Computed values

compound	functional	remark	0 K dissociation energy [eV]
fragmentation pathway [TiF(OH)2]⁺ → Ti(OH)2 + [F]⁺ (gas phase)	ωB97M-V//ωB97X-D3(BJ)	not checked against measurements	15.71